CaMn₂As₂ (space group P3̄m1)
functional: r2SCAN+SOC
remark: not the ground state
density of states within about 0.2 eV of the Fermi energy: 0.294 states/eV per atom
largest local spin magnetic moment μ_spin: 4.364 μ_B
maximum absolute m_orb over all atomic sites: 0.006 μ_B